* CrTa₄NbB₆ (space group P2/m): OFR2 density of states within about 0.4 eV of the Fermi level 0.297 states/eV per atom
* Rb₂PbHfSe₄ (space group P2/m), keeping the K₂PbHfSe₄ lattice: SCAN+rVV10 calculated smallest direct gap 0.828 eV
* C₁₂H₈AgN₅O₃ (space group C2): HSE06+D3 lattice constant a 27.03 Å, lattice constant b 6.456 Å, lattice constant c 3.733 Å, density 1.931 g/cm³, mean distance to the nearest neighbour 1.193 Å, β of the conventional cell 93.37 °
* V₅Te₂ (space group I4/mmm), keeping the V₅Se₂ lattice: HSE06+D3(BJ) calculated band gap 0.00 eV
* wurtz-stannite Ag₂HgGeS₄: MACE-MPA-0 (machine-learned potential) lowest optical phonon at the zone centre (negative if imaginary) 25.47 cm⁻¹
* Ti₃V₃CN₅ (space group P3m1): r²SCAN density 5.716 g/cm³, mean distance to the nearest neighbour 2.076 Å, lattice constant a 2.965 Å, lattice constant c 14.44 Å, mean distance from the V site to its 6 nearest neighbours 2.073 Å
* ordered Pt₂AgSe₁.₅S₁.₅ (space group P3m1): r²SCAN lattice constant a 7.252 Å, lattice constant c 5.203 Å, density 9.313 g/cm³, mean distance to the nearest neighbour 2.457 Å
* ludlamite (H₈Fe₃P₂O₁₂): r2SCAN+rVV10 largest spin moment on one atom 3.536 μB [observed: ordered moment 4.6 μB (for Fe, neutron diffraction)]
* La4SiGe3 (space group Cm): PBEsol energy of formation -0.84 eV per atom
* Fe₂Pt₃Pd₇ (space group C2/m), keeping the Fe₂Pt₃Ni₇ lattice: r²SCAN bulk modulus 501 GPa
* Pb5SO8 (space group P21/c), -1% biaxial strain in the (001) plane: r²SCAN (remark: doubtful: the cell may not be fully relaxed) calculated smallest direct gap 2.856 eV
* LaPtIn4Ga2 (space group P4/mmm), -1.5% biaxial strain in the (001) plane: r²SCAN strain normal to the (001) plane 1.447 %
* Pd₆AgAuZn₄ (space group I4/mmm): PBEsol energy of formation -0.45 eV per atom
* BaAl2Ti2O8 (space group P-3): rigid-ion Morse (force field) shear modulus (Hill average) 30.73 GPa, Young's modulus (Hill average) 79.78 GPa, elastic constant C11 126.4 GPa, elastic constant C12 56.94 GPa, elastic constant C13 35.80 GPa, elastic constant C33 95.07 GPa
* Ni₇GeAs₂ (space group I4/mmm): r²SCAN lattice constant a 3.614 Å, lattice constant c 18.89 Å, density 8.528 g/cm³, mean distance to the nearest neighbour 2.375 Å
* Cr₃AgO₈ (space group C2/m): MACE-MPA-0 (machine-learned potential) volume 14.2 Å³ per atom
* Li₅PTe (space group P4/mmm): r²SCAN energy of formation -0.90 eV per atom
* MgCoIrSn (space group F-43m), on the lattice of MgRuIrSn: LDA density of states within about 0.2 eV of the Fermi level 0.557 states/eV per atom, mean Fermi velocity 3.305 10⁵ m/s, spin polarisation near the Fermi level 24.43 %, largest spin moment on one atom 0.241 μB
* In₂Si₂O₇ (indium disilicate) (space group P2₁/m): PBEsol mean electron mass 0.32 electron masses
* C10H8N2 (space group P21/c): r2SCANh calculated smallest direct gap 4.116 eV
* W₃Pb (space group Pm-3n), keeping the W₃Ge lattice: r²SCAN mean distance to the nearest neighbour 2.558 Å, mean distance from the Pb site to its 12 nearest neighbours 2.778 Å
* Ba₃As₂S₈ (space group P-3m1), biaxial ε_∥ = +0.75%, (0001) plane: PET-MAD-S 1.6+D3(BJ) (machine-learned potential) volume 26.8 Å³ per atom
* Hg₅SnSe₄Te₂ (space group Pmm2): r²SCAN volume 26.6 Å³ per atom
* VMnAl₂ (space group P4/mmm), biaxial ε_∥ = -3%, (001) plane: HSE06 density of states within about 0.2 eV of the Fermi level 0.313 states/eV per atom, spin polarisation near the Fermi level -29.15 %, largest spin moment on one atom 3.340 μB